DFT results

crystal, symmetry, theory, computed band gap [eV], measured
antimony selenide iodide, P3m1, DD-r2SCANH with spin-orbit coupling, 1.26, SbSeI (Pnma): band gap = 1.66 eV (indirect)